DFT results

| Formula | Case | Method | Remark | Result |
|---|---|---|---|---|
| surface reaction SiHI3_ads → SiI3_ads + H_ads on tetragonal MoSi2(110) terminated by both Mo and Si atoms | - | RPBE//rev-vdW-DF2 | it probably has a faster way to split | ETS − EIS, with the adsorbed reactant as initial state 0.43 eV; Ea,app (from the gas-phase reactant) -0.99 eV |
| MoI2(ads) → MoI(ads) + I(ads) on Si-terminated Mo5Si3(110) | - | r2SCAN+rVV10//rev-vdW-DF2 | the same calculation in rev-vdW-DF2 missed its lab check; the barrier may be too low, as DFT didn't follow the whole path | ETS − EIS, with the adsorbed reactant as initial state 1.58 eV |
| CH3OH* dissociating to CH3* + OH* on Rh(211) carrying 1.7 preadsorbed (Cp) per square nanometre | periodic surface cell of 1.78 square nanometres | RPBE//rev-vdW-DF2 | the layer rearranges into a higher form than its reference, and a lower one may exist; the search may have missed a lower arrangement of the layer | ETS − EIS, with the adsorbed reactant as initial state 1.98 eV; Ea of the reverse step, with the products adsorbed apart as the reference 2.90 eV; Ea,app (from the gas-phase reactant) 2.03 eV |
| cyclo[CH(O)CHCHCHCH]* → cyclo[CCHCH(O)CHCH]* + H* on Ir(100) | - | rev-vdW-DF2 | this method missed its lab check | ETS − EIS, with the adsorbed reactant as initial state 0.88 eV |
| the reaction HCOOH* → HCO* + OH* on Ru(10-15) precovered with 1.2 chd per nm² | 1.69 nm² cell, chd: 1,3-cyclohexadiene | optB88-vdW//rev-vdW-DF2 | the same calculation in rev-vdW-DF2 missed its lab check on clean surfaces' barriers | ETS − EIS, with the adsorbed reactant as initial state 0.40 eV; Ea of the reverse step, with the products adsorbed apart as the reference 1.06 eV |
| reaction SiI3OCH(CH2N(CH3)2)(CH3)* → dmap* + SiI3* on Ni/Si-terminated NiSi(010) (axes b < a < c) | dmap: 1-dimethylamino-2-propoxide | rev-vdW-DF2 | this method missed its lab check; the surface itself rearranges; the path may rise further; it probably has a faster way to split; only an estimate, as no saddle converged | ETS − EIS, with the adsorbed reactant as initial state 0.18 eV |
| H loss from Ti(CH3)Cl3* to form Ti(CH2)Cl3* and H* on the Si-terminated (111) facet of C54-type TiSi2 already bearing 10.3 Cl adatoms per nm² | periodic surface cell of 1.36 square nanometres | r2SCAN+rVV10//rev-vdW-DF2 | the same calculation in rev-vdW-DF2 missed its lab check on clean surfaces' barriers; the surface itself rearranges; the layer rearranges into a lower form than its reference; it may split as it lands; the layer has a lower arrangement that the search missed; counts from the reactant's rearranged layer; the top may be too high, as its layer is in a higher form than the reactant's; may include a further rebuilding of the surface | ETS − EIS, with the adsorbed reactant as initial state 2.03 eV |
| AlH(CH3)2F* → AlH(CH3)2* + F* on Al/Ru-terminated RuAl(110) | - | rev-vdW-DF2 | this method missed its lab check; the barrier may be too low, as DFT didn't follow the whole path | ETS − EIS, with the adsorbed reactant as initial state 0.77 eV |